Calculated properties

Q: What does hybrid DFT (HSE06) give for Ti on Hf's site next to a vacancy of O in HfO2 in Pca21 (charge +1, spin 1/2, on the O site with 4 Hf at a mean 2.18 Å, about C1 symmetry, nucleus: Hf with 7 O at 2.09 to 2.24 Å, 3.69 Å from the atom with the most spin) (remark: hardly checked against measurements for such a metal; the electron may be partly the host's own; the isotropic part lacks core polarization)?
A: The Hf-177 isotropic HFCC is 7.26 MHz and the dipolar ¹⁷⁷Hf hyperfine coupling constant T (A∥ = a_iso + 2T) is 0.38 MHz.